{"compound": "Zr₄Fe₆AlSb", "space_group": "P3̄m1", "system": "ferromagnetic", "method": "LAK", "density of states within about 0.4 eV of the Fermi energy [states/eV per atom]": 0.503, "spin polarization P close to the Fermi level [%]": 8.87, "largest atomic spin magnetic moment [Bohr magnetons]": 2.387}
{"compound": "TiPtS₂Se₂", "space_group": "C2/m", "method": "PBE+D3(BJ)", "theoretical density [g/cm3]": 6.617, "mean NN distance [Å]": 2.456, "a-axis length [Å]": 12.32, "lattice parameter b [Å]": 3.543, "c-axis lattice parameter [Å]": 5.933, "angle β between the conventional lattice vectors a and c [°]": 115.7}
{"compound": "In2GeSiO7", "space_group": "Cm", "system": "+0.8% biaxial strain in the (001) plane", "method": "GGA-PBEsol", "atomic volume [Å^3/atom]": 12.6}
{"compound": "GeBi₃SbTe₇", "space_group": "P3m1", "method": "DFT-LDA", "remark": "doubtful: it includes the strain energy of another functional's geometry", "E_form [eV atom⁻¹]": -0.15}
{"compound": "TaSiGe2", "space_group": "P3m1", "method": "WC", "remark": "doubtful: it includes the strain energy of another functional's geometry", "E_form [eV atom⁻¹]": 0.59}
{"compound": "CsKH2F4", "space_group": "I422", "system": "+2.4% biaxial strain in the (001) plane, other dimensions held", "method": "PET-OMat-S+D3(BJ) (machine-learned potential)", "E(ε) − E(0) [meV atom⁻¹]": 3.366, "average in-plane normal stress (+ tensile, − compressive) [GPa]": 1.293}
{"compound": "AuBiZr₂O₆", "space_group": "P4/mmm", "method": "GGA-PBE", "atomic volume [Å^3/atom]": 14.0}
{"compound": "Zn₂Al₂O₅", "space_group": "P6₃/mmc", "method": "rigid-ion Morse (force field)", "atomic volume [Å^3/atom]": 10.0}